Simulation summary

Task: estimate the HSE06 ΔSCF on r²SCAN+rVV10 geometries result for a C atom (in C12H31N4W; bonded to 3 H and N; 0.9 Å above the adsorbate-free surface's top heavy atom) of reacted W(NtBu)2(NMe2)2 (turned into C12H31N4W (with H from the slab, on O)) on Al₂O₃ (amorphous, 7.2 surface OH per nm²) (surface coverage 0.45 nm⁻²) (remark: not checked against measurements; one small patch, and a learned potential made the glass; the surface is metastable, as it has a lower form; other products may be lower).
Answer: core-level C 1s binding-energy shift (relative to C bonded to 3 H and N in gaseous W(NtBu)2(NMe2)2) 0.70 eV